Pt2 Ta1 Te8 W1 (space group P2/m) by r2SCAN (remark: doubtful: it relaxed to a cell whose proportions differ from the given one's by over 8%) -> E_f -0.2 eV atom⁻¹